With DSH, we obtain for trigonal CsCaLaBr6 (#149) a calculated band gap of 7.93 eV.
Calculations on triclinic Zn6S2TeSe3 (#1) (-1.5% uniaxial strain along [001]) with GLLB-SC yield a calculated band gap of 2.38 eV.
With r²SCAN+SOC, we obtain for SrCaAu2 (Fm-3m) a calculated band gap of 0.00 eV.
Calculations on orthorhombic Mn3Co (#47) with PBEsol+SOC yield a calculated band gap of 0.00 eV.